Computed values

F5K2NaRb2 (space group C2/m); PET-MAD-S 1.6+D3(BJ) (machine-learned potential); formation energy -2.95 eV per atom
C2HfTa (space group P4/mmm); vdW-DF-C09 (remark: doubtful: it includes the strain energy of another functional's geometry); formation energy -0.94 eV per atom
NbO3Tl (space group P4mm); DFT-PBEsol (remark: doubtful: it relaxed to a cell whose proportions differ from the given one's by over 8%); formation energy -2.12 eV per atom
BeHg3Te4 (space group P3m1); DFT-PBEsol; formation energy -0.12 eV per atom